DFT results

We ran r2SCAN meta-GGA on indium gallium bismuth oxide (InGaBi₂O₈) in P1̄, no. 2 and found that its volume per atom is 12.7 Å³ per atom.

We ran DFT (PBEsol) on intermetallic TiV₂Co₆Sn₃ in Immm, no. 71 (pressurized to 4 GPa) (remark: without LO-TO splitting) and found that its highest phonon wavenumber at q = 0 (without LO–TO splitting) is 278 cm⁻¹.